Relaxed structures from a DFT study of N on O's site next to Sc on Hf's site in HfZrO4 (Pc); polar orthorhombic phase, Hf and Zr in alternate (001) planes, at a 3-fold site of O

They can include metastable forms, forms that only their symmetry keeps from distorting, and reference structures, such as a clean host or a free molecule. Many lattices were held, and may come from another functional. Learned potentials proposed many of the starting structures, and made any amorphous part.

A supercell with the defect (15 Hf, 1 N, 63 O, 1 Sc and 16 Zr atoms, charge +2), relaxed in r2SCAN:
96
Lattice="10.5309 0 -0.0159 -0.0154 5.0511 10.1562 5.2654 -10.1022 -0.008" pbc="T T T"
Hf 8.084 -6.215 0.006
Hf 5.452 -3.866 -0.009
Hf 10.717 -3.897 0.026
Hf 2.798 -1.156 0.002
Hf 8.083 -1.2 0.012
O 4.049 -4.852 1.24
O 6.686 -0.157 1.226
O 4.048 0.237 1.2
O 11.965 -5.253 1.261
O 6.682 -5.214 1.252
O 9.329 -4.854 1.28
O 1.423 -0.185 1.261
O 9.317 0.201 1.257
O 5.971 -7.918 1.778
O 11.226 -7.919 1.775
O 8.596 -7.192 1.83
O 13.877 -7.218 1.757
O 5.939 -2.864 1.823
O 8.577 -2.162 1.842
O 11.278 -2.884 1.878
O 3.375 -2.124 1.881
Zr 5.167 -1.056 2.388
Zr 5.121 -6.232 2.515
Zr 7.723 -3.874 2.545
Zr 13.079 -3.884 2.467
Zr 10.371 -1.17 2.514
Zr 2.471 1.198 2.522
Zr 7.755 1.209 2.529
Zr 10.393 -6.217 2.553
O 3.949 0.166 3.745
O 6.538 -5.316 3.816
O 11.786 -5.107 3.824
O 3.925 -4.857 3.799
O 9.11 -4.847 3.838
O 6.485 -0.213 3.794
O 1.159 -0.13 3.786
O 9.094 0.173 3.815
O 12.423 -7.885 4.323
O 15.067 -7.242 4.32
O 7.012 -2.827 4.344
O 9.83 -7.224 4.375
O 9.878 -2.21 4.376
O 1.948 2.121 4.413
O 12.97 -2.844 4.524
Hf 8.082 -6.266 5.07
Hf 13.349 -6.227 5.058
Hf 5.488 -4.037 5.148
Hf 10.642 -3.924 5.147
Hf 8.072 -1.192 5.056
Sc 2.687 -0.802 5.059
Hf 5.441 1.159 5.062
Hf 10.655 1.182 5.08
N 3.735 -2.594 5.181
O 6.681 -5.255 6.35
O 11.932 -5.286 6.336
O 9.312 -4.886 6.338
O 6.682 -0.207 6.308
O 4.036 0.216 6.348
O 9.282 0.174 6.329
O 14.573 -4.949 6.366
O 11.875 -0.141 6.388
O 3.376 -2.316 6.57
O 8.593 -2.197 6.848
O 5.933 -2.878 6.869
O 11.238 -2.899 6.886
O 5.935 2.129 6.902
O 0.665 2.181 6.906
O 8.57 2.849 6.869
O 3.297 2.895 6.926
Zr 10.354 -6.283 7.626
Zr 12.964 -3.975 7.624
Zr 7.726 -3.853 7.64
Zr 10.362 -1.174 7.601
Zr 5.143 -1.143 7.605
Zr 2.446 1.2 7.649
Zr 7.736 1.169 7.605
Zr 15.622 -6.276 7.653
O 11.741 -5.251 8.881
O 6.469 -5.231 8.902
O 9.105 -4.865 8.873
O 14.356 -4.892 8.903
O 6.482 -0.197 8.884
O 11.743 -0.191 8.911
O 3.85 0.173 8.883
O 9.12 0.194 8.899
O 4.478 -2.229 9.319
O 7.149 -2.842 9.436
O 12.421 -2.844 9.356
O 9.773 -2.183 9.415
O 7.163 2.185 9.442
O 1.901 2.188 9.487
O 4.528 2.871 9.476
O 9.802 2.85 9.486
Hf 5.412 -3.871 10.14
Hf 10.692 -3.836 10.097
Hf 13.318 -1.175 10.118

A supercell with the defect (15 Hf, 1 N, 63 O, 1 Sc and 16 Zr atoms, charge +2), relaxed in HSE06:
96
Lattice="10.5309 0 -0.0159 -0.0154 5.0511 10.1562 5.2654 -10.1022 -0.008" pbc="T T T"
Hf 5.424 -8.914 -0.007
Hf 8.083 -6.219 0.015
Hf 5.453 -3.858 0.002
Hf 10.717 -3.889 0.037
Hf 2.795 -1.159 0.012
Hf 8.083 -1.206 0.02
O 4.058 -4.857 1.249
O 6.694 -0.147 1.234
O 4.06 0.231 1.201
O 6.693 -5.2 1.259
O 11.978 -5.239 1.268
O 9.342 -4.865 1.286
O 1.434 -0.169 1.269
O 9.326 0.191 1.262
O 13.89 -7.231 1.742
O 5.982 -7.901 1.768
O 11.239 -7.901 1.76
O 8.609 -7.205 1.817
O 5.955 -2.842 1.807
O 8.593 -2.178 1.828
O 11.296 -2.863 1.865
O 3.394 -2.135 1.868
Zr 5.169 -1.047 2.387
Zr 5.117 -6.231 2.525
Zr 13.082 -3.879 2.474
Zr 10.367 -1.168 2.525
Zr 2.466 1.206 2.529
Zr 7.753 1.216 2.536
Zr 10.392 -6.216 2.561
Zr 7.719 -3.87 2.556
O 3.937 0.16 3.742
O 6.524 -5.304 3.82
O 11.769 -5.084 3.825
O 3.914 -4.87 3.801
O 9.094 -4.861 3.84
O 6.472 -0.197 3.794
O 1.151 -0.124 3.794
O 9.08 0.162 3.816
O 12.412 -7.869 4.303
O 15.056 -7.255 4.303
O 7.007 -2.819 4.33
O 9.819 -7.231 4.36
O 9.87 -2.222 4.359
O 1.935 2.133 4.394
O 13.009 -2.83 4.514
Hf 8.077 -6.272 5.078
Hf 13.35 -6.231 5.068
Hf 8.068 -1.196 5.065
Sc 2.69 -0.805 5.067
Hf 5.437 1.165 5.068
Hf 10.654 1.187 5.09
Hf 5.488 -4.031 5.161
Hf 10.626 -3.927 5.16
N 3.741 -2.592 5.183
O 11.938 -5.276 6.34
O 9.317 -4.902 6.346
O 6.689 -0.197 6.314
O 9.29 0.162 6.334
O 6.691 -5.242 6.357
O 14.581 -4.96 6.37
O 11.883 -0.128 6.397
O 4.046 0.203 6.352
O 3.382 -2.337 6.554
O 8.604 -2.215 6.833
O 5.945 -2.865 6.863
O 11.244 -2.886 6.871
O 5.946 2.144 6.888
O 0.676 2.199 6.893
O 8.581 2.832 6.854
O 3.309 2.874 6.911
Zr 10.348 -6.288 7.635
Zr 12.956 -3.973 7.63
Zr 10.357 -1.174 7.607
Zr 5.142 -1.143 7.613
Zr 7.731 1.171 7.612
Zr 15.618 -6.279 7.661
Zr 7.721 -3.85 7.651
Zr 2.442 1.201 7.66
O 6.451 -5.219 8.906
O 11.722 -5.235 8.88
O 9.085 -4.88 8.874
O 14.337 -4.905 8.903
O 6.466 -0.184 8.885
O 11.726 -0.179 8.916
O 3.833 0.16 8.884
O 9.103 0.181 8.9
O 12.412 -2.832 9.341
O 4.47 -2.237 9.306
O 7.14 -2.83 9.424
O 9.761 -2.195 9.397
O 7.151 2.198 9.423
O 1.89 2.201 9.471
O 9.79 2.838 9.469
O 4.516 2.859 9.46
Hf 10.691 -3.827 10.103
Hf 13.315 -1.179 10.124

A supercell with the defect (15 Hf, 1 N, 63 O, 1 Sc and 16 Zr atoms, charge +2), relaxed in PBEsol:
96
Lattice="10.5309 0 -0.0159 -0.0154 5.0511 10.1562 5.2654 -10.1022 -0.008" pbc="T T T"
Hf 8.085 -6.215 0.007
Hf 10.718 -3.896 0.025
Hf 2.798 -1.156 0.001
Hf 8.084 -1.202 0.012
O 4.05 -4.852 1.248
O 6.687 -0.153 1.232
O 4.046 0.24 1.204
O 11.964 -5.252 1.269
O 6.681 -5.21 1.259
O 9.329 -4.855 1.287
O 1.423 -0.182 1.269
O 9.317 0.2 1.265
O 5.976 -7.913 1.776
O 11.23 -7.916 1.771
O 8.6 -7.195 1.828
O 13.882 -7.222 1.754
O 5.947 -2.854 1.818
O 8.585 -2.166 1.838
O 11.285 -2.878 1.872
O 3.383 -2.127 1.873
Zr 5.165 -1.049 2.384
Zr 5.118 -6.229 2.515
Zr 7.721 -3.874 2.543
Zr 13.079 -3.883 2.466
Zr 10.371 -1.168 2.515
Zr 2.468 1.197 2.523
Zr 7.752 1.208 2.528
Zr 10.391 -6.216 2.552
O 3.949 0.165 3.746
O 6.535 -5.317 3.817
O 11.782 -5.104 3.827
O 3.921 -4.856 3.801
O 9.106 -4.848 3.84
O 6.484 -0.215 3.796
O 1.158 -0.131 3.79
O 9.093 0.175 3.819
O 12.423 -7.886 4.316
O 15.067 -7.239 4.314
O 7.018 -2.831 4.339
O 9.83 -7.222 4.369
O 9.878 -2.209 4.369
O 1.947 2.118 4.407
O 12.984 -2.84 4.515
Hf 8.081 -6.266 5.068
Hf 13.349 -6.225 5.055
Hf 5.489 -4.033 5.146
Hf 10.636 -3.927 5.149
Hf 8.076 -1.195 5.055
Sc 2.692 -0.803 5.062
Hf 5.442 1.158 5.06
Hf 10.656 1.182 5.079
N 3.733 -2.602 5.184
O 11.926 -5.289 6.342
O 9.307 -4.889 6.345
O 6.684 -0.205 6.314
O 9.284 0.171 6.337
O 6.677 -5.255 6.358
O 14.566 -4.944 6.373
O 11.876 -0.14 6.395
O 4.038 0.213 6.355
O 3.371 -2.324 6.559
O 8.598 -2.203 6.845
O 5.936 -2.87 6.864
O 11.239 -2.898 6.886
O 5.939 2.131 6.899
O 0.669 2.187 6.902
O 8.574 2.846 6.863
O 3.301 2.888 6.92
Zr 10.349 -6.284 7.624
Zr 12.956 -3.98 7.623
Zr 7.719 -3.853 7.639
Zr 10.359 -1.173 7.601
Zr 5.144 -1.137 7.607
Zr 2.441 1.199 7.648
Zr 7.734 1.169 7.604
Zr 15.616 -6.274 7.651
O 11.737 -5.253 8.884
O 6.464 -5.231 8.906
O 9.1 -4.865 8.874
O 14.352 -4.89 8.908
O 6.481 -0.196 8.887
O 11.74 -0.191 8.914
O 3.848 0.174 8.887
O 9.117 0.194 8.903
O 12.421 -2.845 9.35
O 4.478 -2.226 9.312
O 7.147 -2.842 9.428
O 9.772 -2.18 9.41
O 7.163 2.183 9.434
O 1.9 2.187 9.479
O 4.527 2.874 9.468
O 9.801 2.851 9.477
Hf 5.411 -3.869 10.141
Hf 10.692 -3.835 10.094
Hf 13.319 -1.175 10.118
Hf 5.438 1.188 10.147

A supercell with the defect (15 Hf, 1 N, 63 O, 1 Sc and 16 Zr atoms, charge +2), relaxed in RPBE:
96
Lattice="10.5309 0 -0.0159 -0.0154 5.0511 10.1562 5.2654 -10.1022 -0.008" pbc="T T T"
Hf 8.085 -6.214 -0.001
Hf 10.718 -3.9 0.014
Hf 8.086 -1.2 0.003
O 6.668 -5.225 1.249
O 4.037 -4.845 1.235
O 6.674 -0.168 1.223
O 4.031 0.251 1.2
O 11.95 -5.265 1.26
O 9.315 -4.841 1.277
O 1.409 -0.197 1.256
O 9.303 0.213 1.255
O 5.963 -7.927 1.793
O 11.215 -7.928 1.794
O 13.867 -7.21 1.778
O 8.584 -7.179 1.854
O 5.919 -2.88 1.852
O 11.265 -2.895 1.896
O 3.36 -2.112 1.898
O 8.563 -2.15 1.863
Zr 5.158 -1.061 2.384
Zr 5.118 -6.227 2.504
Zr 10.39 -6.211 2.545
Zr 7.718 -3.877 2.533
Zr 13.074 -3.881 2.458
Zr 10.368 -1.168 2.503
Zr 2.469 1.194 2.512
Zr 7.747 1.204 2.519
O 3.957 0.171 3.739
O 6.547 -5.33 3.804
O 11.797 -5.122 3.818
O 3.93 -4.842 3.787
O 9.119 -4.828 3.83
O 6.486 -0.237 3.79
O 1.162 -0.138 3.772
O 9.1 0.188 3.807
O 12.443 -7.911 4.338
O 15.089 -7.219 4.335
O 9.853 -7.202 4.39
O 7.025 -2.841 4.352
O 9.896 -2.187 4.389
O 1.972 2.095 4.432
O 12.955 -2.845 4.523
Hf 13.349 -6.227 5.046
Hf 8.076 -1.194 5.046
Sc 2.683 -0.799 5.045
Hf 8.085 -6.265 5.061
Hf 5.485 -4.034 5.132
Hf 10.649 -3.918 5.136
Hf 5.44 1.156 5.055
Hf 10.655 1.181 5.071
N 3.73 -2.59 5.178
O 6.667 -5.269 6.346
O 11.92 -5.298 6.333
O 9.3 -4.87 6.334
O 6.671 -0.218 6.305
O 4.024 0.224 6.345
O 9.271 0.185 6.327
O 14.56 -4.94 6.363
O 11.867 -0.158 6.381
O 3.371 -2.308 6.574
O 5.927 -2.885 6.879
O 11.235 -2.908 6.905
O 8.586 -2.188 6.865
O 5.925 2.117 6.926
O 0.656 2.166 6.927
O 3.287 2.908 6.947
O 8.56 2.86 6.89
Zr 10.353 -6.277 7.614
Zr 15.621 -6.273 7.64
Zr 12.964 -3.983 7.616
Zr 7.723 -3.858 7.627
Zr 10.359 -1.172 7.591
Zr 5.142 -1.139 7.595
Zr 2.446 1.194 7.637
Zr 7.734 1.164 7.597
O 11.756 -5.272 8.874
O 6.482 -5.247 8.891
O 14.371 -4.878 8.894
O 9.119 -4.848 8.863
O 6.494 -0.216 8.876
O 11.756 -0.208 8.899
O 3.862 0.186 8.874
O 9.132 0.208 8.89
O 4.494 -2.212 9.327
O 7.169 -2.863 9.447
O 12.442 -2.866 9.368
O 9.794 -2.161 9.432
O 1.925 2.162 9.503
O 7.186 2.158 9.463
O 4.551 2.897 9.492
O 9.825 2.872 9.501
Hf 5.414 -3.874 10.131
Hf 10.694 -3.84 10.089
Hf 13.32 -1.175 10.112
Hf 5.436 1.183 10.137
Hf 2.784 3.896 10.147
